First-principles data

monoclinic HfO2 (P21/c), S on O's site next to a vacancy of O, on the O site with 3 Hf neighbours at a mean 2.08 Å and the O site with 3 Hf neighbours at a mean 2.08 Å, net spin 1 μB at charge +3 and 0 μB at charge +2, in a metastable form at charge +3 by r²SCAN + one-dimensional multiphonon theory with HSE06 coupling (remark: it has rearranged away from the named sites; one charge is never the lowest (negative U); the host also self-traps holes; other routes probably dominate; the repulsion is overstated; depends on where the coupling is taken; such values missed their lab check badly, and real capture can be far faster) -> direct multiphonon-emission cross section for valence-band hole capture at 300 K, q = +2 1.6e-24 cm²
rutile germanium dioxide (P42/mnm, No. 136), Ag_Ge, overall spin moment 1 μB when the defect charge is 0, 2 μB when it is -1 by DD-r²SCAN + one-dimensional multiphonon theory with HSE06 coupling (remark: from an extrapolated curve; other routes probably dominate; depends on where the coupling is taken; such values missed their lab check badly, and real capture can be far faster) -> direct multiphonon-emission cross section for valence-band hole capture at 300 K, q = -1 6.2e-20 cm²
zinc-blende gallium arsenide (F-43m, No. 216), Mo_Ga, overall spin moment 1 μB when the defect charge is 0, 0 μB when it is -1 by HISS + one-dimensional multiphonon theory with HSE06 coupling (remark: the spin is unsure; other routes probably dominate; depends on where the coupling is taken; such values missed their lab check badly, and real capture can be far faster) -> electron-capture cross section of the 0 charge state at 300 K, direct multiphonon process 1.6e-21 cm²
bixbyite indium oxide (Ia-3, No. 206), V_In-Zn_In associate, first In site 6-coordinate by O, mean 2.18 Å, second In site 6-coordinate by O, mean 2.19 Å, spin-only moments 4 μB (charge +2) and 3 μB (charge +1) by HSE06 + one-dimensional multiphonon theory (remark: the same atoms are lower as another defect; the spin is unsure; from an extrapolated curve; other routes probably dominate; such values missed their lab check badly, and real capture can be far faster) -> electron-capture cross section of the +2 charge state at 300 K, direct multiphonon process 2.1e-17 cm², electron-capture cross section of the +2 charge state at 150 K, direct multiphonon process 2.8e-18 cm², electron-capture cross section of the +2 charge state at 450 K, direct multiphonon process 9.2e-17 cm², nonradiative electron capture coefficient at 300 K, direct multiphonon emission, for a center initially in charge state +2 5.3e-10 cm³/s, apparent activation energy for thermally activated electron capture, from σn(T) near 300 K, capture at charge +2 0.09 eV